First-principles data

DFT-PBE predicts that epsilon-In2S3 has an elastic constant C44 of 17.59 GPa, a Poisson's ratio (Voigt–Reuss–Hill average) of 0.355, a polycrystalline longitudinal sound velocity of 4.630 km s⁻¹, a vt (polycrystal) of 2.193 km s⁻¹ and a θD from the mean sound velocity of 258.6 K. DFT (LDA) predicts that the Fe3NiB2(110) surface (No. 42) (t_film = 3.5 Å) has a density of states N(E) averaged over approximately EF ± 0.2 eV of 0.724 states/eV per atom, a spin polarisation near the Fermi level of -25.96 % and a maximum local spin moment of 2.249 μ_B.